Simulation summary

PbZn₂STe₂ in Imm2, No. 44 was studied in evGW0@r2SCAN, where its theoretical band gap equals 1.35 eV.

Hf₂Ni₂AlAs in I4̄2d, No. 122 (-1% uniaxial strain along [001]) was studied in HSE06 hybrid DFT, where its theoretical band gap equals 0.70 eV.

Within DFT (PBEsol), LaRhPtSi2 in P4/nmm is found to have a theoretical band gap of 0.00 eV.

Ge₃SbO₄F₃ in P1, No. 1 (on the lattice of Ge3PO4F3) was studied in HSE06 hybrid DFT, where its theoretical band gap equals 3.18 eV.

V₂RuIrRh₈ in C2/m, No. 12 (+2.4% shear strain between [100] and [010]) was studied in HSE06 hybrid DFT, where its theoretical band gap equals 0.00 eV.

Within HSE06 hybrid DFT, AsSbSeTe₂ in C2, No. 5 (at 4 GPa) is found to have a theoretical band gap of 0.00 eV.

Within HSEsol, Co₂AgCu in Pmma, No. 51 is found to have a theoretical band gap of 0.00 eV.

Within HSE06 hybrid DFT, Al₂Ti₂O₇ in C2/c, No. 15 (+0.75% uniaxial strain along [001]) is found to have a theoretical band gap of 5.29 eV.